DFT results

AlH(CH3)2 adsorbed on Al/Sc-terminated Al3Sc(111) precovered with 16.4 Al per nm², 1.16 nm² cell by RPBE//rev-vdW-DF2 (remark: the same calculation in rev-vdW-DF2 missed its lab check on clean surfaces; the surface itself rearranges; the layer rearranges into a lower form than its reference; an adsorbed state may be short-lived) => adsorption energy (negative values indicate binding) -1.10 eV, change in adsorbate binding energy from the clean surface (positive = weakened, negative = strengthened) -0.21 eV
an extra Zn atom in hydrogenated amorphous silicon carbonitride (SiCN:H) with 39% H, charge 0, mean over cells by r²SCAN (remark: not checked against measurements; the glass is a bond-switching model) => barrier for 10 Å migration out of its deepest site 2.14 eV
Cl₂ adsorbed on Si-CH₃-terminated a-SiO₂ (4.1 Si-CH₃ nm⁻²), coverage 0.69 per nm², reacted: split into CH3Cl (with CH3 from the surface, unbound) and Cl (on Si), 1 Cl-Cl bond opened by ωB97M-V//r2SCAN+rVV10 (remark: not checked against measurements; one small patch, and a learned potential made the glass; other products may be lower) => adsorption energy of the reacted state relative to the gas-phase molecule (negative if exothermic) -3.60 eV
N on O's site in amorphous In-Ga-Zn oxide (In:Ga:Zn = 10:1:1), at an O site originally bonded to Zn at 2.03 Å, In at 2.13 Å, In at 2.16 Å, In at 2.37 Å by HSE06 (relaxed in HSE06) (remark: a learned potential made the glass; not checked against measurements, and a related check on crystals missed; one site in one model) => E_CBM - E(-/0) 0.71 eV, acceptor ionization energy (-/0) 1.41 eV
gaseous Fe(CO)3(NCMe)⁺, quartet, cation of: (acetonitrile)tricarbonyliron by ωB97M-V//ωB97X-D3(BJ) (remark: a ground state's spin is unsure) => electronic energy of the doublet relative to the quartet 0.16 eV
electron-attachment-induced dissociation of gaseous ZrH into Zr⁻ and a neutral hydrogen atom by CCSD(T)//ωB97X-D3(BJ) (remark: not checked against measurements; a ground state's spin is unsure; an atom's spin-orbit lowering may be too small) => thermochemical onset at 0 K 2.04 eV
a-In-Zn-O (cation ratio In:Zn = 1:2), In atom (bonded to 5 O; 3.61 Å from the defect) at an O vacancy holding two H (charge 0; as two H on metals; the missing O was bonded to 2 In and 2 Zn; nearest metals Zn at 1.9 Å, In at 2.1 Å, In at 2.2 Å, Zn at 3.0 Å and Zn at 3.3 Å) by LAK on r2SCAN geometries (remark: such values missed their lab check, which had only other elements; a learned potential made the glass; the sign means little, as η is near 1) => indium-115 quadrupolar coupling C_Q -129 MHz
adsorbed BHCl₂ on Ni(111) by RPBE//rev-vdW-DF2 (remark: the same calculation in rev-vdW-DF2 missed its lab check) => adsorption energy (negative values indicate binding) -0.44 eV, formation energy E_f with respect to gaseous HCl, BH₃ and H₂ -2.06 eV
SiH₂(CH₃)₂ + SiH₂ → CH₃SiH(CH₃)SiH₃ (insertion, gas phase) by ωB97M-V//ωB97X-D3(BJ) => 298 K reaction enthalpy -215.3 kJ/mol, ΔG_rxn (100 °C, 1 bar) -162.3 kJ/mol, ΔG_rxn (200 °C, 1 bar) -147.9 kJ/mol, ΔG_rxn (300 °C, 1 bar) -133.6 kJ/mol, ΔG_rxn (400 °C, 1 bar) -119.4 kJ/mol
adsorbate-free Ru(0001), Ru atom (in C12H13Ru; bonded to 8 C, and to 3 Ru of the surface) of reacted (benzene)(1,3-cyclohexadiene)ruthenium (split into C12H13Ru (on Ru) and H (on Ru)), at a coverage of 0.99/nm² by RPBE ΔSCF on r2SCAN+rVV10 geometries (remark: not checked against measurements; other products may be lower; less sure for a transition metal in a compound) => core-level Ru 3d5/2 binding-energy shift (relative to Ru bonded to 10 C in gaseous Ru(C6H6)(chd), after adding the adsorbate-free surface's work function) -0.33 eV
silicon (100) surface, initially bare with p(2×2) buckled dimers, with 5.1 × 10¹⁴ F atoms/cm² adsorbed, lateral cell area of 1.18 nm² by r2SCAN+rVV10 => pre-modification mean Bader charge of surface Si that becomes bonded to 1 added F -0.02 e, mean net atomic charge (Bader) after modification, surface Si with 1 added F neighbors 0.89 e, d_bb(Si–Si), mean over intact back bonds, before modification, surface Si bonded to 1 added F 2.352 Å, mean interatomic distance along intact Si–Si back bonds in the modified surface, for surface Si binding 1 added F 2.376 Å
gaseous AlMe2(GeH3)⁻, doublet, anion of: (germyl)dimethylaluminium by ωB97X-D3(BJ) => Hirshfeld atomic charge of Al 0.07 e, Hirshfeld partial charge on each Me ligand -0.33 e, Hirshfeld charge on the germyl ligand -0.41 e, integrated spin density on the Al atom (Hirshfeld partitioning) 0.72, Hirshfeld fragment spin population per methyl ligand 0.08, Hirshfeld spin population on the germyl ligand 0.13
F-43m InAs containing 5.6×10²⁰ cm⁻³ of Si_In defects (3.12% of In sites), neutral dopants in a periodic supercell, lattice constants fixed at the undoped r2SCAN+rVV10 values, without SOC by LAK on r2SCAN geometries (remark: not checked against measurements; the sampled k-points may miss some valleys) => Fermi level relative to the conduction band minimum of the undoped host at the same electron concentration with a jellium background 1.182 eV
amorphous InGaZnO4, O atom (bonded to 2 In, 1 Ga and 1 Zn; 3.26 Å from the defect) at interstitial H (charge +1; as a hydroxyl; nearest metals Zn at 2.5 Å, Ga at 2.5 Å, In at 2.6 Å, In at 3.4 Å and In at 3.4 Å) by r²SCAN (remark: such values missed their lab check; a learned potential made the glass) => ¹⁷O quadrupole coupling C_Q (eQV_zz/h) -3.64 MHz, quadrupolar asymmetry 0.74
clean molybdenum (110) surface, reaction Hf(NMe2)4 → C8H23HfN4* + H* (by C-H scission; Hf(NMe2)4 = tetrakis(dimethylamido)hafnium) at a full inhibitor layer of pyridine (bound by pyridine → C5H4N* + ½ H2; 4.6 per nm²), 1.54 nm² supercell, gas pressure 10 Pa by transition-state theory on r2SCAN+rVV10 (remark: not checked against measurements; a product has no bond to the surface, and might desorb; assumes that the H is carried off; with estimated vibrations) => log10 of the net rate per site in s⁻¹ at 150 °C, ignoring competing reactions -22.0, log10 of the net rate per site in s⁻¹ at 250 °C, ignoring competing reactions -19.0, log10 of the net rate per site in s⁻¹ at 350 °C, ignoring competing reactions -16.9
post-reaction complex for the gas-phase ligand metathesis ScBr₃ + AlI₃ → ScBr₂I + AlBrI₂, total electron spin 0 by ωB97X-D3(BJ) => Al-Br internuclear distance for the bond formed in going from reactants to products 2.41 Å, MBO of the Al–Br bond that forms in the reaction 0.68
wurtzite AlN with Lu on 8.33% of the cation sites, (0001) film at 0% biaxial strain, one quasi-random Al44Lu4N48 cell, single domain by GGA-PBEsol (remark: not checked against measurements) => piezoelectric stress constant e33 1.78 C/m², piezoelectric stress constant e31 -0.68 C/m², piezoelectric stress constant e15 -0.33 C/m², effective e31 of a clamped film -1.36 C/m²
α-Ga2O3 (R-3c), Sn on Ga's site, charge +1, no free-carrier scattering, averaged over directions by HSE06 (partly with r2SCAN force constants) + T-matrix and Boltzmann transport (remark: the same calculation in r2SCAN missed its lab check on dopants that give free carriers; the defect's scattering is probably a little low) => lattice contribution to the thermal conductivity at 300 K with 1 × 10¹⁷ defects per cm³ 14.7 W/m·K, phonon heat conductivity for 1 × 10¹⁸ defects per cubic centimetre at 300 K 14.7 W/m·K, κ_ph (T = 300 K, n_def = 1 × 10¹⁹ cm⁻³) 14.6 W/m·K, κ_ph (T = 300 K, N_def = 1 × 10²⁰ cm⁻³) 14.2 W/m·K, k_L (300 K, defect conc. 1e21 cm⁻³) 11.5 W/m·K
beta-Si₃N₄ (P6₃/m), Auᵢ, spin state with total moment 1 μB for defect charge -2 and 0 μB for defect charge -3 by HSE (remark: one charge is never the lowest (negative U); such values missed their lab check) => photoluminescence linewidth at 0 K for recombination of a valence-band hole with the defect in charge state -3 0.62 eV
acetylacetone (enol) adsorbed on hydroxylated hexagonal La2O3(0001), with 10.0 OH per nm², undissociated, 0.83 molecules/nm² by r2SCAN+rVV10 (remark: one of several forms of this termination; the surface is metastable, as it has a lower form; at best metastable, as a reacted form is lower in r2SCAN+rVV10; a bond of the surface opens) => net charge of the adsorbed species by Bader partitioning -0.31 e, vacuum level shift upon adsorption 0.35 eV
Si(100)-(2×1), with one OH and one H on each dimer, and every OH on the same side of the row versus amorphous SiO2 with 4.1 OH per nm², initial uptake of HfCl4 with no inhibitor, precursor partial pressure 10 Pa by transition-state theory on r2SCAN+rVV10 (no better than guessing on published processes) (remark: this method missed its lab check on sticking probabilities; first steps on ideal surfaces, not a film's selectivity; one patch of a glass that a learned potential made; the slab has a lower form; this approach missed its lab check on selectivity) => log10 of the uptake rate on hydroxylated Si over that on SiO2 (150 °C) 0.0, log10 of the uptake rate on hydroxylated Si over that on SiO2 (250 °C) -0.1, log10 of the uptake rate on hydroxylated Si over that on SiO2 (350 °C) -0.6
a-In-Ga-O (cation ratio In:Ga = 1:1), O atom (neighbours Ga at 1.83 Å (which has 3 O), In at 2.15 Å (5 O), In at 2.20 Å (6 O); 2.89 Å from the defect) at an O vacancy (charge +1; the missing O was bonded to 3 Ga; nearest metals Ga at 1.9 Å, Ga at 2.2 Å, Ga at 2.2 Å, Ga at 3.3 Å and In at 3.3 Å) by LAK on r2SCAN geometries (remark: a learned potential made the glass; it may ionize in a larger cell; this form is never the stable one in HSE06) => integrated s spin density within the atom's PAW sphere 0.006 electrons, atomic p spin population (PAW sphere) 0.041 electrons
surface reaction AlH₂(Me-amd)(ads) → AlH₂(ads) + Me-amd(ads) on Al/Ni-terminated NiAl(110), Me-amd: N,N'-dimethylacetamidinate by optB88-vdW//rev-vdW-DF2 (remark: the same calculation in rev-vdW-DF2 missed its lab check) => E_TS − E_IS, with the adsorbed reactant as initial state 0.64 eV, apparent activation barrier, referenced to the gas-phase reactant -1.40 eV
the gas-phase dissociation nPr → C2H5 + CH2, parent molecule: propyl radical by ωB97M-V//ωB97X-D3(BJ) (remark: not checked against measurements) => bond dissociation energy at 0 K 4.19 eV